Within HSE06, an N dangling bond (backed by two Si) with added H near the interface of Si3N4 on Si(001) (3.4 Å into the amorphous Si3N4 from interface 1) (remark: one site in one model; a lower structure may be missing; not checked against measurements) is found to have a binding energy (positive if bound) relative to a free H atom (charge 0 before and after) of 4.51 eV, a binding energy (positive if bound) relative to a free H atom (Fermi level at the VBM of Si) of 4.22 eV, a binding energy (positive if bound) relative to a free H atom (Fermi level at mid-gap of Si) of 3.66 eV and a binding energy (positive if bound) relative to a free H atom (Fermi level at the CBM of Si) of 3.10 eV. Within r²SCAN, a Si dangling bond (backed by three Si, a model of the Pb1 centre) with added H near the interface of nitrided SiO2/Si(001) (0.6 Å into the Si from interface 2) (remark: one site in one model; a lower structure may be missing; the same calculation in HSE06 missed its lab check) is found to have a binding energy (positive if bound) relative to a free H atom (charge 0 before and after) of 3.52 eV, a binding energy (positive if bound) relative to a free H atom (Fermi level at the VBM of Si) of 3.52 eV, a binding energy (positive if bound) relative to a free H atom (Fermi level at mid-gap of Si) of 3.52 eV and a binding energy (positive if bound) relative to a free H atom (Fermi level at the CBM of Si) of 3.38 eV. O-deficient site (V_O) with added H close to the a-Al2O3/a-InGaZnO4 interface (0.7 Å into the amorphous InGaZnO4 from interface 2) was studied in r²SCAN (remark: one site in one model; a lower structure may be missing; the passivant doesn't stay bonded at the defect; an unsure charge correction; not checked against measurements), where its binding energy (positive if bound) relative to a free H atom (Fermi level at the VBM of amorphous InGaZnO4) equals 4.75 eV, its binding energy (positive if bound) relative to a free H atom (Fermi level at mid-gap of amorphous InGaZnO4) equals 3.99 eV and its binding energy (positive if bound) relative to a free H atom (Fermi level at the CBM of amorphous InGaZnO4) equals 3.24 eV. Within HSE06+D3(BJ), a complex of added H and an O dangling bond (two Al nearest neighbors) in the vicinity of the a-Al2O3/single-layer MoS2 interface (2.1 Å into the amorphous Al2O3 from interface 2) (remark: one site in one model; a lower structure may be missing; not checked against measurements) is found to have a binding energy (positive if bound) relative to a free H atom (charge 0 before and after) of 5.52 eV, a binding energy (positive if bound) relative to a free H atom (Fermi level at the VBM of monolayer MoS2) of 5.52 eV, a binding energy (positive if bound) relative to a free H atom (Fermi level at mid-gap of monolayer MoS2) of 4.68 eV and a binding energy (positive if bound) relative to a free H atom (Fermi level at the CBM of monolayer MoS2) of 3.62 eV. an O vacancy with added H near the interface of amorphous Al2O3 on bixbyite In2O3(001) (2.4 Å into the bixbyite In2O3 from interface 1) was studied in r²SCAN (remark: one site in one model; the passivant doesn't stay bonded at the defect; its depth differs with its charge; not checked against measurements), where its binding energy (positive if bound) relative to a free H atom (Fermi level at the VBM of bixbyite In2O3) equals 4.26 eV and its binding energy (positive if bound) relative to a free H atom (Fermi level at mid-gap of bixbyite In2O3) equals 3.42 eV. Within HISS, substitutional Al on an In site with added H near the amorphous Al2O3/amorphous In3GaZn2O8 interface (6.6 Å into the amorphous In3GaZn2O8 from interface 1) (remark: one site in one model; not checked against measurements) is found to have a binding energy (positive if bound) relative to a free H atom (Fermi level at mid-gap of amorphous In3GaZn2O8) of 4.51 eV and a binding energy (positive if bound) relative to a free H atom (Fermi level at the CBM of amorphous In3GaZn2O8) of 2.92 eV. an O vacancy with added H near the interface of La-doped HfO2/SiO2 on Si(001) (0.2 Å into the amorphous HfO2 from interface 2, the first interface of SiO2 with HfO2) was studied in r²SCAN (remark: one site in one model; includes a wider rearrangement of the stack; a lower structure may be missing; not checked against measurements), where its binding energy (positive if bound) relative to a free H atom (Fermi level at mid-gap of Si) equals 1.97 eV and its binding energy (positive if bound) relative to a free H atom (Fermi level at the CBM of Si) equals 2.35 eV. an N dangling bond (backed by two Si) with added H near the interface of SiO2 on Si3N4 (3.7 Å into the amorphous Si3N4 from interface 2) was studied in HISS (remark: one site in one model; a lower structure may be missing; not checked against measurements), where its binding energy (positive if bound) relative to a free H atom (charge 0 before and after) equals 5.15 eV, its binding energy (positive if bound) relative to a free H atom (Fermi level at mid-gap of amorphous Si3N4) equals 4.14 eV and its binding energy (positive if bound) relative to a free H atom (Fermi level at the CBM of amorphous Si3N4) equals 1.50 eV.